Relaxed structures from a DFT study of these cases:
- a bilayer of α-In2Se3-type Ga2Te3 (fourfold side down) on α-In2Se3-type Ga2Te3 (fourfold side up) in AcBbA BaAcB stacking; sites lettered from the bottom, anions in capitals
- a bilayer of α-In2Se3-type Ga2Te3 (fourfold side down) on α-In2Se3-type Ga2Te3 (fourfold side up) in AcBbA CbBaC stacking; sites lettered from the bottom, anions in capitals
- a bilayer of α-In2Se3-type Ga2Te3 (fourfold side down) on α-In2Se3-type Ga2Te3 (fourfold side up) midway between AcBbA BaAcB and AcBbA CbBaC stacking; sites lettered from the bottom, anions in capitals
- a bilayer of α-In2Se3-type Ga2Te3 (fourfold side down) on α-In2Se3-type Ga2Te3 (fourfold side up) in AcBbA AcCbA stacking; sites lettered from the bottom, anions in capitals
- a bilayer of α-In2Se3-type Ga2Te3 (fourfold side down) on α-In2Se3-type Ga2Te3 (fourfold side up) sliding from AcBbA BaAcB to AcBbA CbBaC stacking; sites lettered from the bottom, anions in capitals
- a bilayer of α-In2Se3-type Ga2Te3 (fourfold side down) on α-In2Se3-type Ga2Te3 (fourfold side up) with its upper layer shifted 1/6 of the cell's long diagonal from AcBbA AcCbA stacking; sites lettered from the bottom, anions in capitals
- a bilayer of α-In2Se3-type Ga2Te3 (fourfold side down) on α-In2Se3-type Ga2Te3 (fourfold side up) with its upper layer shifted 7/12 of the cell's long diagonal from AcBbA AcCbA stacking; sites lettered from the bottom, anions in capitals

They can include metastable forms, forms that only their symmetry keeps from distorting, and reference structures, such as a clean host or a free molecule. Many lattices were held, and may come from another functional.

A free-standing sheet (4 Ga and 6 Te atoms), relaxed in r2SCAN+rVV10:
10
Lattice="3.5448 -2.0466 0 3.5448 2.0466 0 0 0 31" pbc="T T F"
Te 0 0 6.45
Ga 4.726 0 7.831
Te 2.363 0 9.548
Ga 2.363 0 12.094
Te 0 0 13.338
Te 0 0 17.662
Ga 4.726 0 18.906
Te 4.726 0 21.452
Ga 2.363 0 23.169
Te 0 0 24.55

A free-standing sheet (4 Ga and 6 Te atoms), relaxed in r2SCAN+rVV10 with the layers' lateral shift held:
10
Lattice="3.5448 -2.0466 0 3.5448 2.0466 0 0 0 31" pbc="T T F"
Te 0.35 0 6.793
Ga 5.124 0 8.165
Te 2.421 0 9.951
Ga 1.962 0 12.451
Te 6.685 0 13.693
Te 1.586 0 17.307
Ga 6.31 0 18.549
Te 5.85 0 21.049
Ga 3.147 0 22.835
Te 0.832 0 24.207

A free-standing sheet (4 Ga and 6 Te atoms), relaxed in r2SCAN+rVV10:
10
Lattice="3.5448 -2.0466 0 3.5448 2.0466 0 0 0 31" pbc="T T F"
Te 0 0 6.834
Ga 4.726 0 8.214
Te 2.363 0 9.931
Ga 2.363 0 12.477
Te 0 0 13.721
Te 2.363 0 17.279
Ga 0 0 18.523
Te 0 0 21.069
Ga 4.726 0 22.786
Te 2.363 0 24.166

A free-standing sheet (4 Ga and 6 Te atoms), relaxed in r2SCAN+rVV10 with the layers' lateral shift held:
10
Lattice="3.5448 -2.0466 0 3.5448 2.0466 0 0 0 31" pbc="T T F"
Te 5.928 0 6.369
Ga 3.607 0 7.636
Te 2.413 0 9.899
Ga 3.505 0 12.181
Te 1.089 0 13.434
Te 1.865 0 17.566
Ga 6.538 0 18.819
Te 0.541 0 21.101
Ga 6.437 0 23.364
Te 4.115 0 24.631

A free-standing sheet (4 Ga and 6 Te atoms), relaxed in r2SCAN+rVV10 with the layers' lateral shift held:
10
Lattice="3.5448 -2.0466 0 3.5448 2.0466 0 0 0 31" pbc="T T F"
Te 6.004 0 6.558
Ga 3.685 0 7.83
Te 2.407 0 10.052
Ga 3.429 0 12.364
Te 1.017 0 13.613
Te 2.528 0 17.387
Ga 0.116 0 18.636
Te 1.137 0 20.948
Ga 6.949 0 23.17
Te 4.631 0 24.442

A free-standing sheet (4 Ga and 6 Te atoms), relaxed in r2SCAN+rVV10 with the layers' lateral shift held:
10
Lattice="3.5448 -2.0466 0 3.5448 2.0466 0 0 0 31" pbc="T T F"
Te 0.161 0 6.844
Ga 4.899 0 8.221
Te 2.373 0 9.957
Ga 2.194 0 12.495
Te 6.915 0 13.738
Te 4.31 0 17.262
Ga 1.941 0 18.505
Te 1.763 0 21.043
Ga 6.326 0 22.779
Te 3.975 0 24.156

A free-standing sheet (4 Ga and 6 Te atoms), relaxed in r2SCAN+rVV10:
10
Lattice="3.5448 -2.0466 0 3.5448 2.0466 0 0 0 31" pbc="T T F"
Te 0 0 6.865
Ga 4.726 0 8.246
Te 2.363 0 9.963
Ga 2.363 0 12.509
Te 0 0 13.752
Te 4.726 0 17.248
Ga 2.363 0 18.491
Te 2.363 0 21.037
Ga 0 0 22.754
Te 4.726 0 24.135

A free-standing sheet (4 Ga and 6 Te atoms), relaxed in r2SCAN+rVV10 with the layers' lateral shift held:
10
Lattice="3.5448 -2.0466 0 3.5448 2.0466 0 0 0 31" pbc="T T F"
Te 5.913 0 6.634
Ga 3.593 0 7.9
Te 2.413 0 10.17
Ga 3.52 0 12.446
Te 1.104 0 13.701
Te 4.804 0 17.299
Ga 2.388 0 18.554
Te 3.495 0 20.83
Ga 2.315 0 23.1
Te 7.085 0 24.366

A free-standing sheet (4 Ga and 6 Te atoms), relaxed in rev-vdW-DF2:
10
Lattice="3.5668 -2.0593 0 3.5668 2.0593 0 0 0 32" pbc="T T F"
Te 0 0 6.926
Ga 4.756 0 8.326
Te 2.378 0 10.046
Ga 2.378 0 12.622
Te 0 0 13.891
Te 0 0 18.109
Ga 4.756 0 19.378
Te 4.756 0 21.954
Ga 2.378 0 23.674
Te 0 0 25.074

A free-standing sheet (4 Ga and 6 Te atoms), relaxed in rev-vdW-DF2 with the layers' lateral shift held:
10
Lattice="3.5668 -2.0593 0 3.5668 2.0593 0 0 0 32" pbc="T T F"
Te 0.395 0 7.276
Ga 5.2 0 8.665
Te 2.446 0 10.479
Ga 1.924 0 12.999
Te 6.68 0 14.265
Te 1.642 0 17.735
Ga 6.399 0 19.001
Te 5.876 0 21.521
Ga 3.123 0 23.335
Te 0.794 0 24.724

A free-standing sheet (4 Ga and 6 Te atoms), relaxed in rev-vdW-DF2:
10
Lattice="3.5668 -2.0593 0 3.5668 2.0593 0 0 0 32" pbc="T T F"
Te 0 0 7.314
Ga 4.756 0 8.714
Te 2.378 0 10.433
Ga 2.378 0 13.01
Te 0 0 14.279
Te 2.378 0 17.721
Ga 0 0 18.99
Te 0 0 21.567
Ga 4.756 0 23.286
Te 2.378 0 24.686

A free-standing sheet (4 Ga and 6 Te atoms), relaxed in rev-vdW-DF2 with the layers' lateral shift held:
10
Lattice="3.5668 -2.0593 0 3.5668 2.0593 0 0 0 32" pbc="T T F"
Te 5.969 0 6.864
Ga 3.634 0 8.154
Te 2.394 0 10.43
Ga 3.545 0 12.719
Te 1.103 0 13.996
Te 1.869 0 18.004
Ga 6.561 0 19.281
Te 0.579 0 21.57
Ga 6.472 0 23.846
Te 4.137 0 25.136

A free-standing sheet (4 Ga and 6 Te atoms), relaxed in rev-vdW-DF2 with the layers' lateral shift held:
10
Lattice="3.5668 -2.0593 0 3.5668 2.0593 0 0 0 32" pbc="T T F"
Te 0.001 0 7.261
Ga 4.756 0 8.661
Te 2.375 0 10.381
Ga 2.381 0 12.957
Te 7.133 0 14.226
Te 3.568 0 17.774
Ga 1.186 0 19.043
Te 1.192 0 21.619
Ga 5.945 0 23.339
Te 3.566 0 24.739

A free-standing sheet (4 Ga and 6 Te atoms), relaxed in rev-vdW-DF2 with the layers' lateral shift held:
10
Lattice="3.5668 -2.0593 0 3.5668 2.0593 0 0 0 32" pbc="T T F"
Te 0.279 0 7.345
Ga 5.062 0 8.736
Te 2.391 0 10.517
Ga 2.08 0 13.072
Te 6.834 0 14.337
Te 4.461 0 17.663
Ga 2.082 0 18.928
Te 1.771 0 21.483
Ga 6.233 0 23.264
Te 3.882 0 24.655

A free-standing sheet (4 Ga and 6 Te atoms), relaxed in rev-vdW-DF2:
10
Lattice="3.5668 -2.0593 0 3.5668 2.0593 0 0 0 32" pbc="T T F"
Te 0 0 7.372
Ga 4.756 0 8.772
Te 2.378 0 10.493
Ga 2.378 0 13.07
Te 0 0 14.337
Te 4.756 0 17.663
Ga 2.378 0 18.93
Te 2.378 0 21.507
Ga 0 0 23.228
Te 4.756 0 24.628

A free-standing sheet (4 Ga and 6 Te atoms), relaxed in rev-vdW-DF2 with the layers' lateral shift held:
10
Lattice="3.5668 -2.0593 0 3.5668 2.0593 0 0 0 32" pbc="T T F"
Te 5.914 0 7.155
Ga 3.579 0 8.443
Te 2.395 0 10.748
Ga 3.602 0 13.01
Te 1.155 0 14.293
Te 4.79 0 17.707
Ga 2.342 0 18.99
Te 3.55 0 21.252
Ga 2.366 0 23.557
Te 0.03 0 24.845

A free-standing sheet (4 Ga and 6 Te atoms), relaxed in optB86b-vdW:
10
Lattice="3.5587 -2.0546 0 3.5587 2.0546 0 0 0 32" pbc="T T F"
Te 0 0 6.935
Ga 4.745 0 8.335
Te 2.372 0 10.052
Ga 2.372 0 12.625
Te 0 0 13.895
Te 0 0 18.105
Ga 4.745 0 19.375
Te 4.745 0 21.948
Ga 2.372 0 23.665
Te 0 0 25.065

A free-standing sheet (4 Ga and 6 Te atoms), relaxed in optB86b-vdW with the layers' lateral shift held:
10
Lattice="3.5587 -2.0546 0 3.5587 2.0546 0 0 0 32" pbc="T T F"
Te 0.39 0 7.301
Ga 5.184 0 8.693
Te 2.471 0 10.493
Ga 1.907 0 13.001
Te 6.655 0 14.269
Te 1.649 0 17.731
Ga 6.397 0 18.999
Te 5.832 0 21.507
Ga 3.119 0 23.307
Te 0.796 0 24.699

A free-standing sheet (4 Ga and 6 Te atoms), relaxed in optB86b-vdW:
10
Lattice="3.5587 -2.0546 0 3.5587 2.0546 0 0 0 32" pbc="T T F"
Te 0 0 7.322
Ga 4.745 0 8.722
Te 2.372 0 10.439
Ga 2.372 0 13.012
Te 0 0 14.283
Te 2.372 0 17.717
Ga 0 0 18.988
Te 0 0 21.561
Ga 4.745 0 23.278
Te 2.372 0 24.678

A free-standing sheet (4 Ga and 6 Te atoms), relaxed in optB86b-vdW with the layers' lateral shift held:
10
Lattice="3.5587 -2.0546 0 3.5587 2.0546 0 0 0 32" pbc="T T F"
Te 5.981 0 6.896
Ga 3.653 0 8.19
Te 2.376 0 10.444
Ga 3.516 0 12.734
Te 1.08 0 14.012
Te 1.885 0 17.988
Ga 6.566 0 19.266
Te 0.589 0 21.556
Ga 6.43 0 23.81
Te 4.102 0 25.104

A free-standing sheet (4 Ga and 6 Te atoms), relaxed in optB86b-vdW with the layers' lateral shift held:
10
Lattice="3.5587 -2.0546 0 3.5587 2.0546 0 0 0 32" pbc="T T F"
Te 0.001 0 7.267
Ga 4.745 0 8.667
Te 2.369 0 10.384
Ga 2.376 0 12.957
Te 7.116 0 14.227
Te 3.56 0 17.773
Ga 1.183 0 19.043
Te 1.189 0 21.616
Ga 5.931 0 23.333
Te 3.558 0 24.733

A free-standing sheet (4 Ga and 6 Te atoms), relaxed in optB86b-vdW with the layers' lateral shift held:
10
Lattice="3.5587 -2.0546 0 3.5587 2.0546 0 0 0 32" pbc="T T F"
Te 0.267 0 7.356
Ga 5.037 0 8.749
Te 2.398 0 10.519
Ga 2.08 0 13.07
Te 6.824 0 14.337
Te 4.445 0 17.663
Ga 2.072 0 18.93
Te 1.753 0 21.481
Ga 6.232 0 23.251
Te 3.885 0 24.644

A free-standing sheet (4 Ga and 6 Te atoms), relaxed in optB86b-vdW:
10
Lattice="3.5587 -2.0546 0 3.5587 2.0546 0 0 0 32" pbc="T T F"
Te 0 0 7.377
Ga 4.745 0 8.778
Te 2.372 0 10.495
Ga 2.372 0 13.069
Te 0 0 14.338
Te 4.745 0 17.662
Ga 2.372 0 18.931
Te 2.372 0 21.505
Ga 0 0 23.222
Te 4.745 0 24.623

A free-standing sheet (4 Ga and 6 Te atoms), relaxed in optB86b-vdW with the layers' lateral shift held:
10
Lattice="3.5587 -2.0546 0 3.5587 2.0546 0 0 0 32" pbc="T T F"
Te 5.91 0 7.165
Ga 3.581 0 8.456
Te 2.381 0 10.75
Ga 3.59 0 13.007
Te 1.146 0 14.292
Te 4.785 0 17.708
Ga 2.342 0 18.993
Te 3.55 0 21.25
Ga 2.35 0 23.544
Te 0.021 0 24.835

A free-standing sheet (4 Ga and 6 Te atoms), relaxed in LDA:
10
Lattice="3.4968 -2.0189 0 3.4968 2.0189 0 0 0 31" pbc="T T F"
Te 0 0 6.572
Ga 4.662 0 7.952
Te 2.331 0 9.634
Ga 2.331 0 12.169
Te 0 0 13.416
Te 0 0 17.584
Ga 4.662 0 18.831
Te 4.662 0 21.366
Ga 2.331 0 23.048
Te 0 0 24.428

A free-standing sheet (4 Ga and 6 Te atoms), relaxed in LDA with the layers' lateral shift held:
10
Lattice="3.4968 -2.0189 0 3.4968 2.0189 0 0 0 31" pbc="T T F"
Te 0.341 0 6.949
Ga 5.037 0 8.319
Te 2.397 0 10.068
Ga 1.942 0 12.561
Te 6.601 0 13.808
Te 1.558 0 17.192
Ga 6.217 0 18.439
Te 5.763 0 20.932
Ga 3.122 0 22.681
Te 0.824 0 24.051

A free-standing sheet (4 Ga and 6 Te atoms), relaxed in LDA:
10
Lattice="3.4968 -2.0189 0 3.4968 2.0189 0 0 0 31" pbc="T T F"
Te 0 0 6.998
Ga 4.662 0 8.379
Te 2.331 0 10.063
Ga 2.331 0 12.599
Te 0 0 13.849
Te 2.331 0 17.151
Ga 0 0 18.401
Te 0 0 20.937
Ga 4.662 0 22.621
Te 2.331 0 24.002

A free-standing sheet (4 Ga and 6 Te atoms), relaxed in LDA with the layers' lateral shift held:
10
Lattice="3.4968 -2.0189 0 3.4968 2.0189 0 0 0 31" pbc="T T F"
Te 6.66 0 6.978
Ga 4.358 0 8.34
Te 2.312 0 10.092
Ga 2.661 0 12.6
Te 0.327 0 13.847
Te 2.587 0 17.153
Ga 0.253 0 18.4
Te 0.602 0 20.908
Ga 5.549 0 22.66
Te 3.247 0 24.022

A free-standing sheet (4 Ga and 6 Te atoms), relaxed in LDA with the layers' lateral shift held:
10
Lattice="3.4968 -2.0189 0 3.4968 2.0189 0 0 0 31" pbc="T T F"
Te 6.993 0 6.935
Ga 4.661 0 8.316
Te 2.329 0 10.001
Ga 2.335 0 12.538
Te 0 0 13.787
Te 3.497 0 17.213
Ga 1.162 0 18.462
Te 1.168 0 20.999
Ga 5.829 0 22.684
Te 3.498 0 24.065

A free-standing sheet (4 Ga and 6 Te atoms), relaxed in LDA with the layers' lateral shift held:
10
Lattice="3.4968 -2.0189 0 3.4968 2.0189 0 0 0 31" pbc="T T F"
Te 0.231 0 7.038
Ga 4.907 0 8.41
Te 2.344 0 10.131
Ga 2.09 0 12.654
Te 6.747 0 13.9
Te 4.326 0 17.1
Ga 1.99 0 18.346
Te 1.736 0 20.869
Ga 6.166 0 22.59
Te 3.849 0 23.962

A free-standing sheet (4 Ga and 6 Te atoms), relaxed in LDA:
10
Lattice="3.4968 -2.0189 0 3.4968 2.0189 0 0 0 31" pbc="T T F"
Te 0 0 7.055
Ga 4.662 0 8.437
Te 2.331 0 10.123
Ga 2.331 0 12.661
Te 0 0 13.909
Te 4.662 0 17.091
Ga 2.331 0 18.339
Te 2.331 0 20.877
Ga 0 0 22.563
Te 4.662 0 23.945

A free-standing sheet (4 Ga and 6 Te atoms), relaxed in LDA with the layers' lateral shift held:
10
Lattice="3.4968 -2.0189 0 3.4968 2.0189 0 0 0 31" pbc="T T F"
Te 5.845 0 6.866
Ga 3.555 0 8.135
Te 2.316 0 10.365
Ga 3.501 0 12.593
Te 1.102 0 13.856
Te 4.726 0 17.144
Ga 2.327 0 18.407
Te 3.512 0 20.635
Ga 2.273 0 22.865
Te 6.976 0 24.134

A free-standing sheet (4 Ga and 6 Te atoms), relaxed in r2SCAN+rVV10 with the layers' lateral shift held:
10
Lattice="3.5448 -2.0466 0 3.5448 2.0466 0 0 0 31" pbc="T T F"
Te 5.925 -0.008 6.579
Ga 3.597 -0.026 7.835
Te 2.531 0.466 10.095
Ga 3.443 -0.227 12.37
Te 1.046 -0.207 13.626
Te 2.499 0.718 17.374
Ga 3.647 -1.308 18.63
Te 1.014 0.045 20.905
Ga 3.493 -1.509 23.165
Te 4.709 0.519 24.421
